{"formula": "Na3HTe", "sg": "Pm-3m", "case": "start: r²SCAN, carriers: holes", "xc": "G0W0@r²SCAN", "G0W0 hole effective mass along the lightest direction [m_e]": 0.93, "G0W0 hole effective mass along the heaviest direction [m_e]": 0.93, "hole DOS effective mass (G0W0) [m_e]": 2.42, "assured m*_DOS,h (G₀W₀) [m_e]": 2.05, "G0W0 Fermi surface complexity factor for holes": 4.2, "assured hole complexity factor (G0W0)": 3.3}